Computed values

Formula	Case	Theory	Remark	Transition level above valence band of amorphous Al2O3 (+1/0) [eV]	Transition level above valence band of amorphous Al2O3 (0/-1) [eV]
interstitial-type H defect near the boundary of non-crystalline Al2O3 on non-crystalline SiO2	site in a-SiO2 at 3.6 Å from interface no. 1, bound to 1 O in the +1 state and to 1 Si in the -1 state	TASK	one site in one model; a metastable level in HSE06; its depth differs with its charge; the same calculation in HSE06 missed its lab check	4.53	2.03